Simulation summary

Crystal & Symmetry & Case & Functional & Intragranular κ_lat along the a axis (grain size 100 nm) [W m⁻¹ K⁻¹] & b-axis κph within one 100 nm crystallite [W m⁻¹ K⁻¹] & Grain-interior phonon thermal conductivity parallel to c at 100 nm grain size [W m⁻¹ K⁻¹] \\
\hline
Ba2Bi2O2Se3 & C2/m & at 600 K & r2SCAN+rVV10 & 0.52 & 1.2 & 0.50 \\